PBEsol gives tetragonal MgVPCl (space group P4/mmm) a maximum local spin moment of 2.496 μ_B.
r2SCAN predicts that monoclinic rubidium manganese iron fluoride (RbMnFeF₆) (space group C2/c) has a maximum local spin moment of 4.570 μ_B.
PBE+U predicts that orthorhombic Gd₂TiO₂S₃ (space group Pbam) has a maximum local spin moment of 6.850 μ_B.
revPBE predicts that monoclinic manganese iron boride (MnFeB₈) (space group P2/m) has a maximum local spin moment of 0.557 μ_B.
PBE gives tetragonal copper(II) metaarsenite (CuAs₂O₄) (space group P4₂/mbc) a maximum local spin moment of 0.636 μ_B.
PBE predicts that rhombohedral bismuth manganese indium oxide (BiMn₂InO₆) (space group R3) has a maximum local spin moment of 3.942 μ_B.
r2SCAN predicts that monoclinic strontium nickel aluminum oxide (SrNiAlO₄) (space group C2) has a maximum local spin moment of 1.810 μ_B.
PBE+U gives monoclinic vanadium mercury oxide (V₄HgO₁₀) (space group C2/m) a maximum local spin moment of 1.000 μ_B.